Simulation summary

Compound, Symmetry, System, Method, Remark, Result
ordered AlSb0.125As0.875, F-43m, "O at an interstitial site, ordered structure, atoms exchanged with the bulk elements", rev-vdW-DF2 with HSE06 band edges, a lower state may be missing; not checked against measurements, midgap formation energy -2.47 eV; favored charge state for the Fermi level at the gap center -2 e
the reaction Rh(EtCp)(chd)* → Rh(cyclo[C(CHCH3)CHCHCHCH])(chd)* + H* on Rh(111) precovered with 1.3 (EtCp) per nm², -, "1.57 nm² cell, chd: 1,3-cyclohexadiene", harmonic transition-state theory on rev-vdW-DF2, "this method missed its lab check on clean surfaces' barriers; may be too fast, as any rise to the separated fragments isn't counted", "200 °C forward rate constant, log10(k/s⁻¹) 9.9; 300 °C forward rate constant, log10(k/s⁻¹) 10.4; 400 °C forward rate constant, log10(k/s⁻¹) 10.8"
α-Al2O3, R-3c, "O–La complex (O_i–La_Al), charge -1, spin 1/2, about C1 symmetry, nucleus: O with 2 Al at 1.85 Å, 1 O at 1.87 Å and 1 La at 2.44 Å, part of the defect and with the most spin", r2SCAN on HSE06 geometries, this charge is never the stable one; in a test radical the isotropic part was over 25% off the all-electron value, isotropic ¹⁷O hyperfine constant A_iso -92.7 MHz; ¹⁷O dipolar hyperfine coupling T (A∥ = a_iso + 2T) -87.1 MHz
Si, -, "Se–In complex (Se_Si–In_Si), charge 0, spin 1/2, about C3v symmetry, nucleus: Se with 3 Si at 2.48 Å and 1 In at 2.74 Å, part of the defect, 2.48 Å from the atom with the most spin", DD-PBE0 on HSE06 geometries, probably depends on the cell's size; the isotropic part lacks core polarization, A_iso(⁷⁷Se) 1221 MHz; uniaxial hyperfine parameter (A∥ − A_iso)/2 of selenium-77 11.7 MHz
a free-standing (111) film of 5 cation layers cut from non-polar orthorhombic (Pbcn) Hf0.5Zr0.5O2, -, "indexed on a 4.9 × 5.7 × 5.2 Å cell, Hf and Zr in alternate planes, at +1.5% biaxial strain, bare", one-shot HSE06 on r2SCAN+rVV10 orbitals and geometries, not checked against measurements; it may have no barrier to the lower form; only metastable, "γ_surf (mean of both faces, relative to the equally strained crystal) 1.28 J/m2; formation energy from unstrained monoclinic (P21/c) bulk 495.1 meV per cation"
amorphous In-Ga-Zn-O (In:Ga:Zn = 2:1:3), -, "Zn atom (bonded to 4 O; 2.42 Å from the defect) at an O vacancy (charge +2; the missing O was bonded to 2 Ga and 2 Zn; nearest metals Ga at 2.1 Å, Zn at 2.2 Å, Zn at 2.4 Å, Ga at 2.4 Å and Zn at 3.2 Å)", HSE06 on r2SCAN geometries, such values missed their lab check; a learned potential made the glass, C_Q(⁶⁷Zn) -22.4 MHz
nitrogen diffusion along the (11-22)[1-100] symmetric tilt grain boundary in hexagonal close-packed ruthenium, -, -, GGA-PBEsol, the same calculation in r2SCAN missed its lab check, "relative energy of substitutional N, referenced to the most stable N state there 1.64 eV; energy difference between interstitial N and the most stable state of N there 0.00 eV"
"SiMe3(NMe2) adsorbed on Ge(111), with one H on each top Ge atom", -, "coverage 0.80 per nm², intact", r2SCAN+rVV10, -, "surface distortion energy 0.01 eV; distortion energy of the adsorbate, E_dist,ads 0.01 eV; adsorbate-surface interaction energy E_int at the adsorbed geometry -0.43 eV; adsorption energy contribution from nonlocal vdW correlation -0.32 eV"
ordered Ga0.75Al0.25P, P-43m, "Ni substituting for Ga, ordered alloy", r2SCAN with HSE06 band edges, such peaks were too low in GaN; this method missed its lab check on levels, luminescence band maximum for radiative capture of an electron by the defect with charge 0 1.22 eV
6L WSe2 with layer sequence AbA–BcB–AbA–CaC–BcB–CaC (bottom to top), -, "stacking listed bottom to top, anions in uppercase", r2SCAN+rVV10, not checked against measurements, valence band maximum at the Γ point with respect to the top-surface vacuum level -5.003 eV; projected weight of the highest-energy valence band state on layer 1 from the bottom 10 %; projected weight of the highest-energy valence band state on layer 2 from the bottom 40 %; projected weight of the highest-energy valence band state on layer 3 from the bottom 35 %; projected weight of the highest-energy valence band state on layer 4 from the bottom 13 %; projected weight of the highest-energy valence band state on layer 5 from the bottom 2 %
first transition state in the aqueous cleavage of the Si-N bond of Si(OH)2F-NHSiH3 (a cluster model of silicon nitride) by two HF, -, "3 further explicit waters, etchant at 1 mol/L, its parts already together, associative path; at this point: Si-F forms", B3LYP-D4/C-PCM, -, "interatomic distance r(Si-N) for the bond to the departing group 1.818 angstrom; magnitude of the imaginary wavenumber 132 cm⁻¹; silicon–fluorine separation along the forming bond 2.340 angstrom; ∠(forming bond, bond to LG) 76 degrees"
SiH2CH3 adsorbate on the NiSi(111) slab with mixed Ni–Si termination and a pre-existing adlayer of 2.6 PF3 units per nm², -, supercell area of 1.16 nm², r2SCAN+rVV10//rev-vdW-DF2, "the same calculation in rev-vdW-DF2 missed its lab check on clean surfaces; the layer rearranges into a higher form than its reference, and a lower one may exist", "formation energy referenced to gas-phase CH4, SiH4 and H2 -0.50 eV; E_ads − E_ads(clean surface), positive if weaker 0.31 eV"
TaC, Fm-3m, "free-standing 2.23 nm thick (100) film, 10 atomic layers, 300 K, current along [011]", PBEsol + non-self-consistent spin-orbit coupling on rescaled r2SCAN geometries, not checked against measurements, conductance per unit width in the ballistic limit (Fermi energy shifted by -0.2 eV) 26.3 G₀/nm; conductance per unit width in the ballistic limit (Fermi energy shifted by -0.1 eV) 26.9 G₀/nm; conductance per unit width in the ballistic limit (Fermi energy shifted by +0.1 eV) 29.4 G₀/nm; conductance per unit width in the ballistic limit (Fermi energy shifted by +0.2 eV) 33.4 G₀/nm
TaN, P-62m, "ε-phase, shear system (11-20)[0001], fully relaxed except for the applied shear stress", r2SCAN meta-GGA, -, Ta-N bond length (most elongated bond of this type) under a shear strain of 0% 2.164 angstrom; Ta-N bond length (most elongated bond of this type) under a shear strain of 1.4% 2.179 angstrom; Ta-N bond length (most elongated bond of this type) under a shear strain of 3.5% 2.202 angstrom; Ta-N bond length (most elongated bond of this type) under a shear strain of 7% 2.245 angstrom; Ta-N bond length (most elongated bond of this type) under a shear strain of 10.5% 2.299 angstrom; Ta-N bond length (most elongated bond of this type) under a shear strain of 14% 2.369 angstrom
Ta at the Mo(110)/β-Si3N4(0001) coincidence interface, -, "solute coverage 1 atom per 1.05 nm², 15:2 coincidence cell, 19.5° rotation, Si3N4 strained 3.6% and 1.5%", r2SCAN meta-GGA, "this method missed its lab check; an idealized interface, with no sites tried inside the Si3N4; the fracture surfaces are metastable; the parted face has a broken bond, near which the guest sits; includes a transfer of charge that parted faces wouldn't have", "change in ideal work of separation per segregant atom, Rice-Wang thermodynamic model, segregant on the Si3N4 fracture surface (negative if embrittling) -0.55 eV; change in interfacial work of separation ΔW_sep per area, solute on the Si3N4 side after fracture -0.08 J/m2"
amorphous SiO2 with 4.1 OH per nm², -, "N atom (in a molecule with no bond to the surface; bonded to 2 H and C; accepting an H bond from O, donating an H bond to O) of intact adsorbed MeNH2, coverage 0.69 per nm²", HSE06 ΔSCF on r2SCAN+rVV10 geometries, "not checked against measurements; one small patch, and a learned potential made the glass; the surface is metastable, as it has a lower form", core-level N 1s binding-energy shift (relative to N bonded to 2 H and C in gaseous MeNH2) 0.36 eV
O vacancy with added H and F near the interface of orthorhombic Hf0.5Zr0.5O2(100) on amorphous SiO2, -, "0.3 Å beyond interface 1, inside orthorhombic Hf0.5Zr0.5O2", TASK, one site in one model; a metastable level in HSE06; the same calculation in HSE06 missed its lab check, (+2/+1) charge transition level above the VBM of orthorhombic Hf0.5Zr0.5O2 4.43 eV; (+1/0) charge transition level above the VBM of orthorhombic Hf0.5Zr0.5O2 1.73 eV; (0/-1) charge transition level above the VBM of orthorhombic Hf0.5Zr0.5O2 4.73 eV; (-1/-2) charge transition level above the VBM of orthorhombic Hf0.5Zr0.5O2 4.32 eV
amorphous In-Zn oxide (In:Zn = 5:1), -, O atom (of those within 4 Å) whose 1s level changes most at an O vacancy (charge +2), LAK with a full core hole on r2SCAN geometries, such values missed their lab check; a learned potential made the glass; some sites aren't minima in HSE06; some sites include a lasting rearrangement of the glass, "O K-edge absorption centroid shift relative to the same atom without the defect, averaged over the 8 sites coordinated by 3 In and 1 Zn -0.18 eV; mean change in the first moment of the O K-edge absorption spectrum of each atom on introducing the defect, over the 13 O atoms bonded to 4 In -0.17 eV"
"hexafluorobutadiene adsorbed on hydroxylated monoclinic HfO2(001), with 7.6 bridging OH per nm²", -, "coverage 0.95 per nm², reacted: C4HF6 (with H from the surface, on Hf and O)", ωB97M-V//r2SCAN+rVV10, not checked against measurements; other products may be lower, "ΔE_ads, reactive, from the gas phase (exothermic < 0) -1.69 eV"
•As≡Ga3 center near the interface of HfO2 on GaAs(110), -, "1.2 Å into the GaAs from interface 2, the lower (110) face of GaAs against HfO2, total charge 0, reaction: As• + H2O → As-OH + H", HISS, "one path at one site in one model; the released atom ends up bonded, not free; an end point may not be fully relaxed; more than one step, with one saddle converged; not checked against measurements", energy of the transition state with respect to the neutral dangling bond plus free H2O 1.78 eV
H(ads) on Mo(321) predosed with Si to 5.4 atoms per nm², -, supercell area of 1.11 nm², r2SCAN+rVV10//rev-vdW-DF2, the same calculation in rev-vdW-DF2 missed its lab check on clean surfaces, "H2(g)-referenced formation energy -0.76 eV; E_ads − E_ads(clean surface), positive if weaker 0.13 eV"
amorphous Ga-Zn oxide (Ga:Zn = 1:2), -, "Zn atom (bonded to 4 O; 3.21 Å from the defect) at an O vacancy holding two H (charge 0; as two H on metals; the missing O was bonded to 1 Ga and 3 Zn; nearest metals Zn at 2.0 Å, Ga at 2.2 Å, Zn at 2.3 Å, Zn at 2.3 Å and Ga at 3.3 Å)", LAK on r2SCAN geometries, "such values missed their lab check; a learned potential made the glass; the sign means little, as η is near 1", C_Q(⁶⁷Zn) 32.1 MHz
WC, P-6m2, "Ar at a vacancy trap on the C sublattice, Ar coordinated by 6 W and 8 C", r2SCAN meta-GGA, -, q_Bader(Ar) -0.47 e; Bader atomic volume of argon 11.4 Å³
bare monoclinic WO3(001), -, "recoil ejection of WO from the surface, kick along the outward normal to the group WO as a whole, which has 5 W-O bonds to the surface and whose W lies 1.65 Å below the highest atom, 1.08 nm² cell at 0 K, one trajectory after a recoil of 13.67 eV", r2SCAN molecular dynamics, "may be off, as the trajectory didn't conserve energy well", change in potential energy ΔU at t = 15.33 fs 1.67 eV; change in potential energy ΔU at t = 31.24 fs 4.01 eV; change in potential energy ΔU at t = 52.18 fs 5.06 eV; change in potential energy ΔU at t = 80.25 fs 7.36 eV; change in potential energy ΔU at t = 107.25 fs 7.57 eV; change in potential energy ΔU at t = 137.25 fs 8.77 eV
hexagonal La2O3, P-3m1, "Y on La's site next to interstitial O, in its lowest form at each charge", HSE06 hybrid DFT, not checked against measurements, "minimum principal component of the elastic dipole tensor for q = 0 (positive = expansive) 0.7 eV; P_2 (q = 0), elastic dipole tensor eigenvalue with P_1 ≤ P_2 ≤ P_3 (positive for expansion) 3.7 eV; maximum eigenvalue of the elastic dipole tensor P_ij for q = 0 (positive = expansive) 10.3 eV"
GaN, -, "Ge–Fe complex (Ge_Ga–Fe_Ga), charge +1, spin 5/2, about Cs symmetry, nucleus: Ge with 4 N at 1.88 Å, part of the defect, 3.2 Å from the atom with the most spin", HSE06 hybrid DFT, the isotropic part lacks core polarization, "⁷³Ge hyperfine principal value A_1 (ordered by increasing magnitude) -0.76 MHz; principal HFCC A(⁷³Ge), intermediate in magnitude -0.89 MHz; largest-magnitude principal value of the ⁷³Ge hyperfine tensor -1.24 MHz"
a Ge dangling bond (backed by two O and one Ge) with added Cl near the interface of GeO2 on Ge(001) (model 2), -, 1.2 Å into the amorphous GeO2 from interface 1, HISS, one site in one model; shallow levels aren't counted; a lower structure may be missing, stable defect charge state q from VBM to CBM of Ge 0.00 e
"Ta2O5 (amorphous, OH surface density 4.7/nm²)", -, "etch step *Ta + *OH + HF(g) + H2O(g) → *Ta-F + H2O(g) + H2O(g) (HF turning OH into H2O, with H2O as the proton's relay), at a site with one Ta that starts bonded to O at 1.88, O at 1.89, O at 1.90, O at 1.91 and O at 2.05 Å, 1.27 nm² cell", r2SCAN+rVV10, "one patch of a glass that a learned potential made; the surface is metastable, as it has a lower form", change in zero-point energy on co-adsorption of the two molecules before they react 0.15 eV; change in zero-point energy from isolated reactants to isolated products 0.04 eV
clean InAs(110), -, "reaction AlMe3 → AlMe2* + Me* (dissociative adsorption), 1.57 nm² supercell", HSE06-D3(BJ)//r2SCAN+rVV10, not checked against measurements, "adsorption energy prior to reaction, negative for binding -1.40 eV; ΔE_rxn from the separated reactants to the product -1.29 eV; energy of the product at the best site found, relative to the separated reactants -1.30 eV"
4H-SiC, -, "Nb substituting for Si, 4H polytype, charge -1, spin 1, on the quasi-cubic site of Si, about C3v symmetry, nucleus: Si with 4 C at 1.88 to 1.90 Å, 4.52 Å from the atom with the most spin, mean of 3 alike", HSE06 hybrid DFT, the isotropic part lacks core polarization, ²⁹Si isotropic hyperfine coupling constant -2.69 MHz; anisotropic ²⁹Si hyperfine constant b (A∥ = a + 2b) -0.12 MHz
Co, Fm-3m, "interstitial-interstitial H–O complex, periodic simulation cell of 108 sites", PBEsol on rescaled r2SCAN geometries, not checked against measurements, E_b of the most stable configuration found (E_b > 0 for attraction) -0.010 eV
a-InZnO (In:Zn = 1:3), -, "In atom (neighbours O at 2.07, 2.09, 2.09, 2.13 and 2.27 Å; nearest metal Zn at 3.03 Å; 2.8 Å from the defect) at interstitial H (charge +1; as a hydroxyl; nearest metals Zn at 2.4 Å, Zn at 2.5 Å, Zn at 2.7 Å, In at 2.8 Å and Zn at 3.0 Å)", r2SCAN meta-GGA, "such values missed their lab check, which had only other elements; a learned potential made the glass", ¹¹⁵In C_Q 293 MHz; EFG tensor asymmetry 0.36